[DFT (r2SCAN)] amorphous InGaZnO4 (a-InGaZnO4), In atom (neighbours O at 2.13, 2.16, 2.17, 2.17, 2.18 and 2.20 Å; nearest metal In at 3.09 Å; 4.69 Å from the defect) at an O vacancy (charge +1; the missing O was bonded to 3 In and 1 Ga; nearest metals In at 2.0 Å, In at 2.1 Å, In at 2.4 Å, Ga at 2.4 Å and Ga at 2.9 Å) (remark: not checked against measurements; a learned potential made the glass; this method's Ga and In couplings were 30 to 70% too small in two measured radicals; the isotropic part lacks core polarization; this form is never the stable one in HSE06): ¹¹⁵In hyperfine tensor average (Axx + Ayy + Azz)/3 = 102 MHz, smallest-magnitude principal value of the ¹¹⁵In hyperfine tensor = 98.0 MHz, second-strongest principal hyperfine coupling to the indium-115 nucleus = 99.0 MHz, ¹¹⁵In hyperfine coupling tensor principal component (largest in magnitude) = 107 MHz